Simulation summary

r2SCAN+rVV10 predicts that C10H8AgCuN5O8 (space group P-1) has an average net Bader charge per Ag atom of 0.68 e, an average net Bader charge per Cu atom of 1.23 e, an average net Bader charge per C atom of 0.81 e, an average net Bader charge per O atom of -0.99 e, an average net Bader charge per N atom of -0.85 e and an average net Bader charge per H atom of 0.28 e.
r2SCAN+U gives Sr2Fe2(PO4)3F2 (space group P-1) an average net Bader charge per Sr atom of 1.73 e, an average net Bader charge per Fe atom of 2.07 e, an average net Bader charge per P atom of 3.89 e, an average net Bader charge per O atom of -1.47 e and an average net Bader charge per F atom of -0.83 e.
r2SCAN meta-GGA gives ErTl (space group Pm-3m) an average net Bader charge per Er atom of 1.38 e and an average net Bader charge per Tl atom of -1.38 e.
r2SCAN meta-GGA predicts that Na2CaZnAs2 (space group Pmc2_1) has an average net Bader charge per Na atom of 0.80 e, an average net Bader charge per Ca atom of 1.41 e, an average net Bader charge per Zn atom of 0.34 e and an average net Bader charge per As atom of -1.68 e.
r2SCAN+rVV10 predicts that C14H19NO (space group C2) has an average net Bader charge per C atom of 0.08 e, an average net Bader charge per H atom of 0.07 e, an average net Bader charge per O atom of -1.27 e and an average net Bader charge per N atom of -1.33 e.
r2SCAN meta-GGA predicts that Sr2(OH)2ICl (space group P3m1) has an average net Bader charge per Sr atom of 1.62 e, an average net Bader charge per O atom of -1.37 e, an average net Bader charge per H atom of 0.55 e, an average net Bader charge per I atom of -0.77 e and an average net Bader charge per Cl atom of -0.83 e.
r2SCAN meta-GGA gives CuPtSbS2 (space group Cmc2_1) an average net Bader charge per Cu atom of 0.57 e, an average net Bader charge per Pt atom of -0.28 e, an average net Bader charge per Sb atom of 1.01 e and an average net Bader charge per S atom of -0.65 e.
r2SCAN meta-GGA gives CaZr2N3 (space group Immm) an average net Bader charge per Ca atom of 1.46 e, an average net Bader charge per Zr atom of 2.08 e and an average net Bader charge per N atom of -1.88 e.
r2SCAN meta-GGA gives Ba2Au6ZnSn (space group C2/m) an average net Bader charge per Ba atom of 1.42 e, an average net Bader charge per Au atom of -0.65 e, an average net Bader charge per Zn atom of 0.49 e and an average net Bader charge per Sn atom of 0.54 e.
r2SCAN meta-GGA predicts that Ca2TiO4 (space group Fddd) has an average net Bader charge per Ca atom of 1.60 e, an average net Bader charge per Ti atom of 2.18 e and an average net Bader charge per O atom of -1.35 e.
r2SCAN meta-GGA predicts that TlGd2CuS4 (space group Cmcm) has an average net Bader charge per Tl atom of 0.66 e, an average net Bader charge per Gd atom of 1.91 e, an average net Bader charge per Cu atom of 0.46 e and an average net Bader charge per S atom of -1.24 e.
r2SCAN meta-GGA predicts that Ba2As2TeO9 (space group P-1) has an average net Bader charge per Ba atom of 1.69 e, an average net Bader charge per As atom of 2.78 e, an average net Bader charge per Te atom of 2.45 e and an average net Bader charge per O atom of -1.27 e.
r2SCAN meta-GGA predicts that Pd2GaTe (space group P2_1/c) has an average net Bader charge per Pd atom of -0.32 e, an average net Bader charge per Ga atom of 0.58 e and an average net Bader charge per Te atom of 0.07 e.
r2SCAN meta-GGA predicts that cubic potassium calcium fluoride has an average net Bader charge per K atom of 0.91 e, an average net Bader charge per Ca atom of 1.65 e and an average net Bader charge per F atom of -0.85 e.
r2SCAN+U gives SrGe2VO7 (space group C2) an average net Bader charge per Sr atom of 1.65 e, an average net Bader charge per Ge atom of 2.48 e, an average net Bader charge per V atom of 2.29 e and an average net Bader charge per O atom of -1.27 e.
r2SCAN meta-GGA gives La2Ni4Ga3 (space group Cmce) an average net Bader charge per La atom of 1.30 e, an average net Bader charge per Ni atom of -0.55 e and an average net Bader charge per Ga atom of -0.13 e.
r2SCAN meta-GGA gives LaCu3Zn2 (space group Cmcm) an average net Bader charge per La atom of 1.48 e, an average net Bader charge per Cu atom of -0.45 e and an average net Bader charge per Zn atom of -0.07 e.
r2SCAN meta-GGA gives Ca2PdAu3 (space group Pmm2) an average net Bader charge per Ca atom of 1.46 e, an average net Bader charge per Pd atom of -0.65 e and an average net Bader charge per Au atom of -0.75 e.
r2SCAN meta-GGA predicts that Sc4Pd15In (space group P4/mmm) has an average net Bader charge per Sc atom of 1.66 e, an average net Bader charge per Pd atom of -0.50 e and an average net Bader charge per In atom of 0.83 e.
r2SCAN meta-GGA predicts that Ti3Te (space group Pm-3m) has an average net Bader charge per Ti atom of 0.57 e and an average net Bader charge per Te atom of -1.70 e.
r2SCAN+U predicts that Na3Li3Mn2(CO3)2(PO4)2 (space group P1) has an average net Bader charge per Na atom of 0.89 e, an average net Bader charge per Li atom of 0.91 e, an average net Bader charge per Mn atom of 1.57 e, an average net Bader charge per C atom of 2.35 e, an average net Bader charge per P atom of 3.86 e and an average net Bader charge per O atom of -1.50 e.
r2SCAN+U+rVV10 predicts that KAgCoBr4 (space group I-4) has an average net Bader charge per K atom of 0.85 e, an average net Bader charge per Ag atom of 0.48 e, an average net Bader charge per Co atom of 1.08 e and an average net Bader charge per Br atom of -0.60 e.
r2SCAN meta-GGA predicts that TlAg(SeO3)2 (space group C2/c) has an average net Bader charge per Tl atom of 1.74 e, an average net Bader charge per Ag atom of 0.72 e, an average net Bader charge per Se atom of 2.05 e and an average net Bader charge per O atom of -1.09 e.
r2SCAN+rVV10 predicts that SrCdInBr5 (space group C2/c) has an average net Bader charge per Sr atom of 1.59 e, an average net Bader charge per Cd atom of 1.04 e, an average net Bader charge per In atom of 0.77 e and an average net Bader charge per Br atom of -0.68 e.